Simulation summary

At the GGA-PBEsol level, the (010) surface of Rb2LiVS4 in Fddd (6.5 Å film) shows a surface energy of 0.2 J/m².
According to EAM (force field), a (1 1 0)-oriented Ag1 Cu4 surface in #123 (7.6 Å film) has a surface energy of 1.2 J/m².
At the r2SCAN+SOC level, a (1 0 0)-oriented Ga2 Mg4 Sr1 surface in #65 (11.3 Å film) (remark: doubtful: it includes the strain energy of another functional's geometry) shows a surface energy of 0.9 J/m².
At the LDA level, a (1 0 0)-oriented K1 Rb1 S4 Sb2 surface in #5 (19.0 Å film) (remark: doubtful: it includes the strain energy of another functional's geometry) shows a surface energy of 0.3 J/m².